Simulation summary

DFT-PBEsol predicts that wurtzite GaN with Sc on 25% of the cation sites, with the dopants filling adjacent basal planes in turn (stress-free, Ga36Sc12N48 cell) (remark: not checked against measurements) has a clamped static relative permittivity perpendicular to the c axis of 11.34 and a static k value along c at fixed strain of 12.19.